Calculated properties

Compound & Space group & System & Method & Remark & Result \\
\hline
anatase titanium(IV) oxide & - & nitrogen on the oxygen site, spin-polarized, total moment 0 μB at charge state +1 and 1 μB at charge state 0, not the lowest-energy structure but a metastable one at charge state +1 & HISS & one charge is never the lowest (negative U); a lower electronic state was found; the host also self-traps holes; such values missed their lab check & vertical photoionisation energy for hole release from charge state +1 2.18 eV \\
perovskite SrTiO3 with 4 Sr replaced by Ca in a supercell of 8 formula units & - & (111) epilayer at +2% biaxial strain, single SQS cell of P1 symmetry & r2SCAN+rVV10 & not checked against measurements & normalized projection of the VBM onto O atoms 0.98; normalised weight w_Ti at the conduction band edge 0.92; normalised weight w_O at the conduction band edge 0.05 \\
hafnium(IV) carbide & Fm-3m & gold on the hafnium site, chemical-potential range limited by precipitation of the pure elements or by vacancies forming spontaneously, without other compounds as competing phases & r2SCAN meta-GGA & not checked against measurements & defect formation energy of dissolved Au, Hf-rich chemical potentials, bulk Au reference 6.57 eV; defect formation energy of dissolved Au, C-rich chemical potentials, bulk Au reference 5.13 eV \\
hydroxylated wurtzite ZnO(0001), with 5.6 bridging OH per nm² & - & reaction O-Ga(NMe2)2* + H2O → O-Ga(NMe2)(OH)* + HNMe2 (co-reactant's ligand exchange; following O-H* + Ga(NMe2)3 → O-Ga(NMe2)2* + HNMe2; the grafted Ga is bonded to one O and one OH of the surface), 1.08 nm² cell & transition-state theory on HSE06-D3(BJ)//r2SCAN+rVV10 & r2SCAN+rVV10 missed its lab check on barriers; a higher saddle may lie on the way; a lower path may exist; the barrier may be largely the molecule's release from another site; the polar slab has an unscreened field & log10 of the number of barrier crossings per second per free site from the gas at 1 Torr, 300 °C 1.7; log10 of the number of barrier crossings per second per free site from the gas at 1 Torr, 400 °C 1.8; log10 of the rate constant in s⁻¹ from the adsorbed state at 100 °C -3.3; log10 of the rate constant in s⁻¹ from the adsorbed state at 200 °C 0.2; log10 of the rate constant in s⁻¹ from the adsorbed state at 300 °C 2.5; log10 of the rate constant in s⁻¹ from the adsorbed state at 400 °C 4.2 \\
Co & Fm-3m & solute Ag on the (111) surface, unreconstructed, with the B step (close-packed, with a triangular microfacet), on the vicinal (332) surface with terraces 11.3 Å wide, one Ag per 7.3 Å of step & r2SCAN+rVV10 on rescaled PBEsol geometries & this method missed its lab check & energetic preference for the best step site over the best terrace site (positive for accumulation at steps) 0.49 eV; ΔE_step per unit step length (Ag, terrace → step) -66 meV/Å; log₁₀ of the step/terrace Boltzmann population ratio per site at 25 °C (lowest-energy site of each, dilute limit) 8.3; log₁₀ of the step/terrace Boltzmann population ratio per site at 200 °C (lowest-energy site of each, dilute limit) 5.3; log₁₀ of the step/terrace Boltzmann population ratio per site at 400 °C (lowest-energy site of each, dilute limit) 3.7 \\
ScF3(100) at its fivefold site & - & ligand transfer F* + TiCl4 → Cl* + TiFCl3, which hands Cl to a top Sc atom (originally bonded to 5 F), A = 1.62 nm² per surface cell & RPBE//r2SCAN+rVV10 & r2SCAN+rVV10 missed its lab check on barriers; a higher saddle may lie on the way; a lower path may exist; a more strongly bound state lies off this path & max_(i<j) (E_j − E_i) along the reaction path, including desorption 0.57 eV \\
gallium monoarsenide & - & chromium on the gallium site, charge -1, spin 2, about Cs symmetry, nucleus: Ga with 4 As at 2.43 to 2.47 Å, 3.99 Å from the atom with the most spin, mean of 2 alike & DD-PBE0 on HSE06 geometries & the isotropic part lacks core polarization & isotropic hf interaction constant a of ⁶⁹Ga 37.7 MHz; Ga-69 dipolar hyperfine constant A_dip (A∥ = A_iso + 2A_dip) 0.59 MHz \\
gallium mononitride & - & nitrogen antisite on the gallium site, charge -2, spin 1, about C1 symmetry, nucleus: Ga with 4 N at 1.91 to 1.93 Å, 2.69 Å from the atom with the most spin & r2SCAN on HSE06 geometries & the state is in doubt; the ground state is unsure & nuclear quadrupole coupling constant (NQCC) of gallium-69 18.3 MHz; Voronoi atomic spin population ρ 0.046 electrons \\
zinc telluride & - & germanium on the zinc site, spin magnetic moments of 0 and 1 μB in charge states +2 and +1, respectively & HISS & such values missed their lab check & Franck–Condon relaxation energy in charge state +2 after a vertical transition from charge state +1 0.35 eV; mean number of phonons emitted (Huang–Rhys factor) on relaxing in charge state +2 from the charge +1 geometry 21; effective vibrational energy ħΩ of the charge +2 state along the +2/+1 configuration coordinate 16 meV; Franck–Condon relaxation energy in charge state +1 after a vertical transition from charge state +2 0.38 eV; mean number of phonons emitted (Huang–Rhys factor) on relaxing in charge state +1 from the charge +2 geometry 24; effective vibrational energy ħΩ of the charge +1 state along the +2/+1 configuration coordinate 15 meV \\
electron-induced ion-pair dissociation of gaseous Cr(CO)5(N2) into N2⁺ and Cr(CO)5⁻ & - & - & r2SCAN-D4//ωB97X-D3(BJ) & not checked against measurements & minimum energy thermochemically required for the reaction at 0 K 14.16 eV \\
amorphous In-Ga-Zn oxide (In:Ga:Zn = 1:2:1) & - & Ga atom (bonded to 5 O at 1.89 to 2.05 Å), defect-free, quenched sample 8 & LAK on r2SCAN geometries & such values missed their lab check; a learned potential made the glass & gallium-71 quadrupolar coupling C_Q -10.5 MHz \\
nickel disilicide & Fm-3m & vacancy-assisted tin migration, substituting for Si, as a complex with a vacant Si site & optB86b-vdW on r2SCAN geometries & the same calculation in r2SCAN missed its lab check; an upper bound & activation energy for diffusion with a frozen-in vacancy concentration 0.83 eV \\
gaseous SiMe(SiH3) & - & name: methyl(silyl)silicon & binary-encounter-Bethe (BEB) theory on G0W0 levels//ωB97X-D3(BJ) & not checked against measurements & electron kinetic energy at the ionisation cross-section peak (E_peak) 57 eV \\
Br adsorbed on clean Ag(111), coverage 3.5 nm⁻² & - & removal of one surface atom as AgBr(g), A = 0.86 nm² per surface cell & r2SCAN+rVV10 & not checked against measurements; an upper bound & E_removal (easiest site found, any ligands from the surface) 3.83 eV \\
a-In-Zn-O (cation ratio In:Zn = 1:5) & - & Zn atom (neighbours O at 1.92, 1.94 and 2.14 Å; H at 1.62 Å; nearest metal Zn at 2.66 Å; 1.62 Å from the defect) at interstitial H (charge -1; as H on metal; nearest metals Zn at 1.6 Å, Zn at 1.9 Å, Zn at 2.1 Å, Zn at 3.0 Å and Zn at 3.1 Å) & r2SCAN meta-GGA & not checked against measurements; a learned potential made the glass; usually not the lowest form at this charge; without the cell's charged background, about 0.2 eV higher per unit of positive charge; with the core hole its sign may differ & initial-state chemical shift of the Zn 1s binding energy from its mean in the defect-free film 0.56 eV; change in the atom's initial-state Zn 1s binding energy on introducing the defect -0.01 eV \\
interstitial C near the interface between nitrided SiO2 and the polar faces of 4H-SiC & - & 5.5 Å into the amorphous SiO2 from interface 1, the Si face, (0001), of 4H-SiC against nitrided SiO2, bonded to 1 O + 1 Si at charge +2, bonded to 1 O + 2 Si at charge -1 & r2SCAN meta-GGA & one site in one model; shallow levels aren't counted; includes a wider rearrangement of the stack & thermodynamically stable charge state with E_F at the 4H-SiC valence band maximum 2 e; defect charge state with the Fermi level at the conduction band edge of 4H-SiC 0.00 e \\
clean Mo(110) surface after addition of 10.7 N/nm² & - & recoil ejection of N from the surface, one trajectory with 10.2 eV imparted along the outward normal to N lying 0.33 Å below the uppermost atom and held to the surface by 3 N-Mo bonds, 0.84 nm² surface cell at 0 K & r2SCAN molecular dynamics & - & maximum attractive force on the departing N atom 4.16 eV/Å; outward z-displacement of N at max. force 1.42 Å; zenith angle of the direction of travel as the ejected N clears the surface 57 °; lateral kinetic energy of the N atom as it clears the surface 1.46 eV; total kinetic energy of the slab atoms at the moment the N comes clear 0.45 eV; largest substrate-atom displacement u_max at the instant the emitted N gets clear 0.47 Å \\
rutile tin(IV) oxide & - & calcium on the tin site, spin-polarized, total moment 2 μB at charge state +2 and 3 μB at charge state +1, not the lowest-energy structure but a metastable one at charge state +2 & HISS & may be a broken-symmetry spin state; the spin is unsure; such barriers missed their lab check, and real ones can be far lower & classical thermal barrier for hole capture from the 1D configuration-coordinate model, starting charge state +1 0.11 eV; hole capture barrier from Marcus theory (initial charge state +1) 0.11 eV \\
Ta substituting for Ni at the Σ3 (111)[1-10] symmetric tilt grain boundary in CsCl-type NiAl & - & solute coverage of 3.52 nm⁻² & LAK + Landauer transport & the same calculation in r2SCAN missed its lab check on pure metals' clean boundaries; the solute changed the boundary's structure; may not be converged & increase in resistance-area product over the clean boundary 0.91 fΩ m²; RA 1.63 fΩ m²; average reflection probability R 63.7 %; areal Landauer conductance 0.3913 ×10¹⁵ S/m² \\
interstitial O near the interface of SiO2 on Si0.5Ge0.5(001) strained to Si & - & 0.8 Å into Si0.5Ge0.5 from interface 2, Si coordination 2 (charge 0) and 2 (charge -2) & HSE06 hybrid DFT & one site in one model; one charge is only metastable; the defect moves or rebonds away from this site; not converged with the cell's size; its depth differs with its charge; this method missed its lab check; includes rebonding & optical (vertical) defect level for charge -1 → 0, referenced to the valence band edge of Si0.5Ge0.5 0.05 eV; reorganization energy in the final charge state, q = -1 → 0 3.02 eV; offset ΔQ of the potential energy minima in the configuration coordinate diagram, 0/-1 13.6 amu^½ Å \\
protolysis reaction RhF6(g) + (CH3)3CNH2(g) → Rh((CH3)3CNH)F5(g) + HF(g) & - & - & ωB97X-D3(BJ) & - & H-F distance (new bond, second product) 0.93 Å; MBO(H–F) for the new bond in the second product 0.97 \\
a-In-Zn-O (cation ratio In:Zn = 2:1) & - & O atom (bonded to 2 In and 2 Zn; 3.99 Å from the defect) at interstitial H (charge -1; as a hydroxyl; nearest metals Zn at 2.4 Å, Zn at 2.6 Å, In at 2.7 Å, In at 2.8 Å and In at 2.8 Å) & r2SCAN meta-GGA & not checked against measurements; a learned potential made the glass; it may ionize in a larger cell; metals trap two of the electrons, and in HSE06 such forms are almost never as stable as charge +1; without the cell's charged background, about 0.2 eV higher per unit of positive charge; with the core hole its sign may differ & initial-state chemical shift of the O 1s binding energy from its mean in the defect-free film 0.18 eV; change in the atom's initial-state O 1s binding energy on introducing the defect 0.04 eV \\
monoclinic hafnium(IV) oxide & - & complex of barium on the hafnium site and tantalum on the hafnium site, minimum-energy configuration at every charge state & r2SCAN meta-GGA & the spin is unsure; the pair may not be bound; one charge would lose its carrier to a band; not checked against measurements & transition level ε(2-/3-) measured from the VBM 4.78 eV; pressure coefficient of ε(-2/-3) − E_V 30 meV/GPa; pressure coefficient of the energy separation from the (-2/-3) level up to the CBM -25 meV/GPa \\
amorphous multicomponent oxide with In, Ga and Zn cations in a mole ratio of 1:4:1 & - & defects: none & r2SCAN with semicore states & such values missed their lab check; a learned potential made the glass & highest average absolute ⁶⁷Zn quadrupole coupling constant C_Q of 8 quenched models 27.4 MHz; 1σ dispersion of the mean absolute C_Q(⁶⁷Zn) over 8 quenched samples 2.2 MHz; mean size of the quadrupole coupling C_Q of ⁷¹Ga, mean over 8 quenched samples 17.6 MHz; gallium-71 mean absolute C_Q (min of 8 quenched samples) 17.2 MHz; gallium-71 mean absolute C_Q (max of 8 quenched samples) 18.7 MHz; 1σ dispersion of the mean absolute C_Q(⁷¹Ga) over 8 quenched samples 0.5 MHz \\
cleavage of Zr(CH3)2* into Zr(CH2)(CH3)* + H* on a D0₂₃ ZrAl3(110) slab terminated by Al & - & - & RPBE//rev-vdW-DF2 & the barrier may be too low, as DFT didn't follow the whole path & activation energy from the adsorbed reactant 0.97 eV \\
layered hexagonal (held flat) AlN with Zn on 25% of the cation sites and Ge on 25% of the cation sites & - & stress-free, one quasi-random Al24Zn12Ge12N48 cell & r2SCAN+rVV10 & - & effective number of nearest neighbors of N 4.0; average length of bonds to N 1.940 Å \\
clean In0.5Ga0.5As(110) & - & surface Ga atom (bonded to 2 As, and to 2 F of the adsorbate; 0.2 Å below the adsorbate-free surface's top heavy atom) beside reacted ClF3 (split into Cl (on As and In), F (on Ga), F (on In) and F (on Ga and In)), θ = 0.69 nm⁻² & r2SCAN ΔSCF on r2SCAN+rVV10 geometries & its lab check passed, but had no case like this; the alloy is an ordered stand-in; its calibration, in a metal, may not carry over; other products may be lower & binding energy E_b of the gallium 2p3/2 level with respect to the vacuum level of the surface without adsorbates (calibrated to one measured line) 1121.84 eV \\
surface reaction Rh(acac)(a) → Rh(a) + acac(a) over Rh(100) & - & acac: acetylacetonate & harmonic transition-state theory on r2SCAN+rVV10//rev-vdW-DF2 & the same calculation in rev-vdW-DF2 missed its lab check on barriers; the barrier may be too low, as DFT didn't follow the whole path & log10 of the forward rate constant in s⁻¹ at 200 °C 4.2; log10 of the forward rate constant in s⁻¹ at 300 °C 5.8; log10 of the forward rate constant in s⁻¹ at 400 °C 6.9; log10 of the backward rate constant in site⁻¹ s⁻¹ at 300 °C and unit coverages 7.0 \\
tetragonal (P42/nmc) Hf0.25Zr0.75O2 with Al on 12.5% of the cation sites and compensating vacancies on 3.12% of the O sites & - & stress-free, one quasi-random Zr21Hf7Al4O62 cell & HSE06 hybrid DFT & not checked against measurements; the tetragonal cell is distorted, and is tetragonal only on average & shortest pseudocubic lattice parameter 5.040 Å; intermediate edge length of the pseudocubic cell 5.068 Å; length of the longest pseudocubic cell edge 5.152 Å \\
a-In-Zn-O (cation ratio In:Zn = 1:1) & - & Zn atom (bonded to 4 O; 3.85 Å from the defect) at an O vacancy (charge +2; the missing O was bonded to 4 In; nearest metals In at 2.6 Å, In at 2.7 Å, In at 2.7 Å, In at 2.8 Å and Zn at 3.4 Å) & LAK on r2SCAN geometries & such values missed their lab check; a learned potential made the glass; includes a lasting rearrangement of the glass & nuclear quadrupole coupling constant C_Q of ⁶⁷Zn 24.2 MHz \\
amorphous In-Ga oxide (In:Ga = 1:5) & - & O atom (bonded to 3 Ga; 2.78 Å from the defect) at an O vacancy holding one H (charge -1; as H on metal; the missing O was bonded to 1 In and 2 Ga; nearest metals Ga at 1.7 Å, In at 1.8 Å, Ga at 2.2 Å, Ga at 3.2 Å and Ga at 3.3 Å) & r2SCAN meta-GGA & such values missed their lab check; a learned potential made the glass; metals trap two of the electrons, and in HSE06 such forms are almost never as stable as charge +1 & ¹⁷O quadrupolar coupling constant C_Q 4.39 MHz; quadrupolar asymmetry parameter η_Q 0.39 \\
monoclinic ZrO2 & P21/c & C on O's site next to Hf on Zr's site, charge +1, spin 1/2, on the O site with 3 Zr at a mean 2.09 Å, about C1 symmetry, nucleus: O with 3 Zr at 2.13 to 2.29 Å and 1 Hf at 2.14 Å, 2.68 Å from the atom with the most spin & HSE06 hybrid DFT & - & a_iso(¹⁷O) -6.30 MHz; anisotropic ¹⁷O hyperfine coupling constant b (A∥ = a + 2b) -1.99 MHz; ¹⁷O quadrupole coupling constant -0.85 MHz; electric field gradient asymmetry parameter 0.33; Voronoi atomic spin population ρ 0.014 electrons; s-orbital spin population in the atom's PAW sphere 0.001 electrons \\